Calculated properties

According to HSE06 on r2SCAN geometries, a periodically ordered alloy containing 1 C_N per 8 N lattice sites in aluminium nitride (P63mc) (wurtzite structure, neutral Al8N7C cell of symmetry Cm, in shear on (10-10) along [-12-10], other stresses relaxed) (remark: not checked against measurements; the cell distorts with no load, and only one orientation of that was followed; earlier instabilities weren't tested) has an ideal shear strength τ_max (estimated at the strain where the r2SCAN stress peaks) of 17.0 GPa. At the rev-vdW-DF2 level, the reaction cyclo[C(CH2CH3)CH2CH2CH2CH]* → cyclo[C(CH2CH3)CH2CH2CHCH]* + H* on Al/Co-terminated CoAl(110) (remark: this method missed its lab check) shows a forward activation barrier from the adsorbed reactant of 0.22 eV and an Ea,app (from the gas-phase reactant) of -0.90 eV. At the transition-state theory on r2SCAN-D4//PBE0-D3(BJ) level, the gas-phase reaction Se(NMe2)2 → SeH(NMe2) + MeN=CH2 (remark: not checked against measurements) shows a log10 of the first-order rate coefficient at the high-pressure limit, in s⁻¹, at 200 °C of -3.8, a log10 of the first-order rate coefficient at the high-pressure limit, in s⁻¹, at 300 °C of -0.6 and a log10 of the first-order rate coefficient at the high-pressure limit, in s⁻¹, at 400 °C of 1.6. According to r2SCAN+rVV10, HfO2 in the tetragonal P42/nmc phase (clamped to the polar phase's (011) plane at +2% biaxial strain, in its own lowest orientation) (remark: the tetragonal cell is distorted, and is tetragonal only on average) has a mean Bader charge on Hf atoms of 2.73 e and a mean Bader charge on O atoms of -1.36 e. At the r2SCAN + T-matrix and Boltzmann transport level, oxygen in an interstitial position (O_i) in gallium mononitride (charge -2, no free-carrier scattering, 1e20 defects/cm³) (remark: this method missed its lab check on dopants that give free carriers; the defect's scattering is probably a little low) shows an average inverse phonon lifetime due to defects at 1 THz of 0.27 ns⁻¹, an average inverse phonon lifetime due to defects at 1.5 THz of 1.4 ns⁻¹, an average inverse phonon lifetime due to defects at 2 THz of 5.2 ns⁻¹, an average inverse phonon lifetime due to defects at 3 THz of 53 ns⁻¹, an average inverse phonon lifetime due to defects at 4 THz of 94 ns⁻¹ and an average inverse phonon lifetime due to defects at 6 THz of 78 ns⁻¹. According to r2SCAN+rVV10, (Be, O)-codoped zb-GaN (Be on 4.17% of cation sites, O on 4.17% of anion sites) (stress-free, one quasi-random Ga46Be2N46O2 cell) (remark: not checked against measurements) has an a of 4.470 Å. At the r²SCAN level, a Hf atom (bonded to 5 O at 2.06 to 2.28 Å, 1 F at 2.10 Å and 1 N at 2.45 Å; bonded to the added F; 2.6 Å into the monoclinic HfO2(010) from the electrode's outer plane) at F on O's site (2.1 Å into the monoclinic HfO2(010) from the electrode's outer plane) in a stack of TiN(001)–monoclinic HfO2(010)–TiN(001) sandwich structure (remark: one small model of the interface; the stack has a lower, rebuilt form; includes a wider rearrangement of the stack; atoms move off their sites) shows a Bader atomic charge QB(Hf) in the electronic ground state of 2.67 e and an on-site electron population difference, core-hole state minus ground state, in bands within ~1 eV of EF of 0.64. At the r2SCAN ΔSCF level, the carbon-vacancy pair (C_N–v_O) in disilicon dinitride oxide (Cmc21) (charge +1, atom: Si with 1 C at 1.67 Å and 2 N at 1.68 Å, 1.7 Å from the defect) (remark: such values missed their lab check; the frozen core may make Si's shifts 10 to 20% too large) shows a Si 2p XPS chemical shift relative to the defect-free host of -0.48 eV, an initial-state contribution to the Si 2p core-level shift relative to the perfect crystal of -0.07 eV and a final-state contribution to the Si 2p core-level shift relative to the perfect crystal of -0.41 eV.